Calculated properties

hybrid DFT (HSE06) gives LiCuSn4Te5 (space group I-4) a calculated minimum direct band gap of 0.64 eV.
hybrid DFT (HSE06) gives NaGaOSe (space group P63/m) a calculated minimum direct band gap of 3.64 eV.
hybrid DFT (HSE06) gives sodium hexafluorohafnate (space group P-31m) a calculated minimum direct band gap of 9.74 eV.
hybrid DFT (HSE06) predicts that CuPN2 (space group I-42d) has a calculated minimum direct band gap of 3.72 eV, a calculated density of 5.30 g/cc and an energy relative to competing phases of -13 meV per atom.
hybrid DFT (HSE06) gives Na3AcI6 (space group C2) a calculated minimum direct band gap of 4.73 eV.
hybrid DFT (HSE06) predicts that RbTlCr2O8 (space group C2/m) has a calculated minimum direct band gap of 3.43 eV.
hybrid DFT (HSE06) predicts that CuCd2GaTe4 (space group I-42m) has a calculated minimum direct band gap of 1.34 eV.
hybrid DFT (HSE06) predicts that Sr2Re3O12Cl (space group P-1) has a calculated minimum direct band gap of 4.88 eV.
hybrid DFT (HSE06) predicts that K5InB6O12 (space group C2) has a calculated minimum direct band gap of 4.22 eV.
hybrid DFT (HSE06) gives LiRhF4 (space group I41md) a calculated minimum direct band gap of 3.79 eV.
hybrid DFT (HSE06) gives CaIr2P2 (space group P3221) a calculated minimum direct band gap of 0.75 eV.
hybrid DFT (HSE06) gives AuAlGeTe3 (space group R3m) a calculated minimum direct band gap of 0.72 eV.
hybrid DFT (HSE06) predicts that potassium orthovanadate (space group P213) has a calculated minimum direct band gap of 5.74 eV.
hybrid DFT (HSE06) predicts that YBiOS2 (space group P4/nmm) has a calculated minimum direct band gap of 1.10 eV.
hybrid DFT (HSE06) predicts that sodium sulfite (space group P-3) has a calculated minimum direct band gap of 6.72 eV.
hybrid DFT (HSE06) predicts that γ-Be2(BO3)F has a calculated minimum direct band gap of 8.29 eV.
hybrid DFT (HSE06) predicts that NaMg2TcN4 (space group Pmn21) has a calculated minimum direct band gap of 3.09 eV.
HSE06+D3 predicts that HgCdBr4 (space group I-4) has a calculated minimum direct band gap of 3.07 eV, a calculated density of 5.48 g/cc and an energy relative to competing phases of 49 meV per atom.
hybrid DFT (HSE06) gives LuGaF6 (space group R-3) a calculated minimum direct band gap of 9.08 eV.
hybrid DFT (HSE06) gives CsCl-type barium telluride a calculated minimum direct band gap of 1.71 eV.
r2SCAN+rVV10 gives Tl3SeCl (space group R3c) a calculated minimum direct band gap of 1.61 eV.
hybrid DFT (HSE06) gives cesium sulfide (space group Fm-3m) a calculated minimum direct band gap of 3.56 eV.
r2SCAN+rVV10 predicts that LiCuSb2S4 (space group P21/m) has a calculated minimum direct band gap of 1.21 eV.
As measured, Bi2O3 (β, tetragonal, P-421c) has a band gap of 2.58 eV. hybrid DFT (HSE06) gives alpha-bismuth oxide a calculated minimum direct band gap of 3.51 eV.